First-principles data

Formula, Space group, Case, Method, Remark, Result, expt.
Cd4MgHgSe4Te2, "Pmm2, #25", 1:1 superlattice, GW (G0W0@HSE06), -, computed band gap 1.26 eV, -
IrCo4Ni, C2, -, DFT-LDA, -, DOS within ~0.4 eV of E_F 1.517 states/eV per atom; spin polarization P close to the Fermi level -15.61 %; max. atomic spin moment m_s 1.513 μB, -
InGaSSe2, -, "freestanding sheet, bilayer, 0° twist, Se atop Se", r2SCAN+D3(BJ), -, length of lattice vector a 3.874 Å; average nearest-neighbor distance 2.427 Å; thickness between the outermost atoms 16.43 Å; center-to-center interlayer distance 10.17 Å, -
Fe2Pt2NiAuCu2, "P-4m2, #115", 1:1 superlattice, r²SCAN, -, DOS within ~0.4 eV of E_F 0.413 states/eV per atom; spin polarization P close to the Fermi level -42.69 %; max. atomic spin moment m_s 3.322 μB, -
NbW2Al, "P4/mmm, #123", -, PET-MAD-S 1.6 (machine-learned potential), -, shear modulus (VRH average) 85.18 GPa; Hill-averaged Young's modulus 226.4 GPa; elastic constant C11 380.6 GPa; elastic constant C12 140.7 GPa; elastic constant C13 157.1 GPa; elastic constant C33 317.1 GPa, -
HfZrI4Cl2, "Pm, #6", 2:2 superlattice, optPBE-vdW, doubtful: it includes the strain energy of another functional's geometry, heat of formation -1.48 eV per atom, -
Yb2Eu2Bi2O, I4/mmm, 1 + 1 superlattice, HSE, 4f moments left out, max. atomic spin moment m_s 6.723 μB, -
Cu3AsSe4, P-43m, -, HSE, -, computed band gap 0.00 eV, Cu3AsSe4 (I-42m): band gap = 0.88 eV (298 K)
AgAuIn4, P-6m2, 1 + 1 superlattice, HSE, -, average volume per atom 22.9 Å³ per atom, -
Gd4BiSbO4, "P4/mmm, #123", 1:1 superlattice, GGA-PBEsol, -, magnetization M 2.79 μB/atom, -
AgSbTe, "Pnma, #62", -, r²SCAN, -, length of lattice vector a 13.40 Å; b-axis length 4.576 Å; c 6.511 Å; D_calc 5.944 g cm⁻³; average nearest-neighbor distance 2.764 Å; mean nearest-neighbour (NN) distance of tellurium for a coordination number of 4 2.777 Å, -
TiPtNiCd, I-4m2, -, GGA-PBEsol, -, average volume per atom 14.7 Å³ per atom, -